First-principles data

the aqueous species Cu(C2H5O7P2)(OH)(H2O)2²⁻ (square pyramidal, doublet, ligand bound by 2 phosphoryl O, protonated at alcohol O and phosphoryl O; ligand, in any protonation state: 1-hydroxyethane-1,1-diphosphonate) was studied in B3LYP-D4/C-PCM with 12 explicit outer waters, where its mean bond length from Cu to the ligand's phosphoryl O equals 1.996 Å, its mean bond length from Cu to hydroxide equals 1.927 Å, its mean bond length from Cu to water equals 2.219 Å, its number of hydrogen bonds donated to the outer waters equals 6 and its number of hydrogen bonds accepted from the outer waters equals 13.